First-principles data

A surface F atom (bonded to Hf, and to Al of the adsorbate; 0.1 Å above the adsorbate-free surface's top heavy atom; one of 2 alike) beside reacted AlHMe2 (split into CH3Al (on F) and CH4 (with no bond to the surface)) on monoclinic HfO2(-111) fluorinated to 18.3 F atoms/nm² (adsorbate coverage of 0.76 per nm²) was studied in r2SCAN ΔSCF on r2SCAN+rVV10 geometries (remark: its lab check passed, but had no case like this; the surface is metastable, as it has a lower form; other products may be lower), where its F 1s binding energy (referenced to the vacuum level of the adsorbate-free surface, calibrated to one measured line) equals 693.87 eV.